one Ru atom on a free-standing 1H-MoSe₂ sheet with an O impurity on one Se site of the upper surface, at the transition state for passing through
functional: r²SCAN+rVV10
height relative to the layer mid-plane (negative below): 0.91 angstrom
Bader charge of Ru: 0.34 e
m_Hirshfeld(Ru): 0.00 Bohr magnetons
total spin magnetic moment: 0 Bohr magnetons
shortest Ru–O distance d_min: 1.95 angstrom
shortest Ru–Mo distance d_min: 2.25 angstrom

one Bi atom on a substrate-free 1T-ZrS₂ single layer with an isolated S vacancy in the upper atomic plane of S, where it lands from below
functional: r²SCAN+rVV10
remark: this method missed its lab check
height relative to the layer mid-plane (negative below): -2.17 angstrom

lone aluminum atom on a free-standing one-layer 1H-MoS₂ membrane with one missing S atom in the top face, where it lands from above
functional: r²SCAN+rVV10
remark: this method missed its lab check
height relative to the layer mid-plane (negative below): 2.03 angstrom

isolated Ag atom on substrate-free 1H-MoS₂ single layer with a same-side S vacancy pair on nearest-neighbour sites of the upper face, at the transition state for passing through
functional: r²SCAN+rVV10
height relative to the layer mid-plane (negative below): 0.44 angstrom
Bader charge of Ag: 0.05 e
m_Hirshfeld(Ag): 0.04 Bohr magnetons
total spin magnetic moment: 1 Bohr magnetons
shortest Ag–S distance d_min: 2.45 angstrom
shortest Ag–Mo distance d_min: 2.60 angstrom

isolated Na atom on substrate-free 1H-MoS₂ single layer with a same-side S vacancy pair on nearest-neighbour sites of the upper face, where it lands from above
functional: r²SCAN+rVV10
remark: this method missed its lab check
height relative to the layer mid-plane (negative below): 2.81 angstrom

one Sb atom on free-standing monolayer 1H-WS2 with a vacancy of one W and three of its S neighbours (cut from the upper face), at the transition state for passing through
functional: r²SCAN+rVV10
height relative to the layer mid-plane (negative below): -1.26 angstrom
Bader charge of Sb: 0.66 e
m_Hirshfeld(Sb): 0.08 Bohr magnetons
total spin magnetic moment: 1 Bohr magnetons
shortest Sb–S distance d_min: 2.49 angstrom
shortest Sb–W distance d_min: 2.63 angstrom

one Sc atom on freestanding single-layer h-BN with an isolated N monovacancy, where it lands from above
functional: r²SCAN+rVV10
remark: this method missed its lab check
height relative to the layer mid-plane (negative below): 2.03 angstrom

one Al atom on free-standing monolayer 1H-MoSe2 with a vacancy of one Mo and three of its Se neighbours (cut from the upper face), at the transition state for passing through
functional: r²SCAN+rVV10
height relative to the layer mid-plane (negative below): -1.07 angstrom
Bader charge of Al: 1.66 e
m_Hirshfeld(Al): 0.05 Bohr magnetons
total spin magnetic moment: 1 Bohr magnetons
shortest Al–Se distance d_min: 2.40 angstrom
shortest Al–Mo distance d_min: 2.68 angstrom

one Sb atom on a free-standing 1H-WSe₂ sheet with an O impurity on one Se site of the upper surface, where it lands from above
functional: r²SCAN+rVV10
remark: this method missed its lab check
height relative to the layer mid-plane (negative below): 4.16 angstrom

one Cr atom on substrate-free monolayer 1H-WS₂ with a W-centred vacancy including three of its first-shell S atoms (cut from the top face), at the transition state for passing through
functional: r²SCAN+rVV10
height relative to the layer mid-plane (negative below): -0.18 angstrom
Bader charge of Cr: 0.96 e
m_Hirshfeld(Cr): 2.86 Bohr magnetons
total spin magnetic moment: 2 Bohr magnetons
shortest Cr–S distance d_min: 2.26 angstrom
shortest Cr–W distance d_min: 2.91 angstrom

one Sn atom on a free-standing 1H-TaS₂ sheet with an O impurity on one S site of the upper surface, where it lands from above
functional: rev-vdW-DF2
remark: the same calculation in r2SCAN+rVV10 missed its lab check
height relative to the layer mid-plane (negative below): 2.98 angstrom

single Ni atom on freestanding InSe monolayer with one Se vacancy in the top Se layer, at the transition state for passing through
functional: r²SCAN+rVV10
height relative to the layer mid-plane (negative below): -1.31 angstrom
Bader charge of Ni: 0.00 e
m_Hirshfeld(Ni): 0.00 Bohr magnetons
total spin magnetic moment: 0 Bohr magnetons
shortest Ni–In distance d_min: 2.42 angstrom
shortest Ni–Se distance d_min: 2.48 angstrom